Simulation summary

compound, case, functional, remark, ε(+2/+1) − E_VBM (monolayer WSe₂) [eV], ε(+1/0) − E_VBM (monolayer WSe₂) [eV]
W_Hf near the amorphous HfO₂/WSe₂ monolayer heterointerface, "1.8 Å from interface 1 in a-HfO₂, coordinated by 5 O", r2SCAN+rVV10, one site in one model; includes a wider rearrangement of the stack; the same calculation in HSE06 missed its lab check, 0.38, 1.28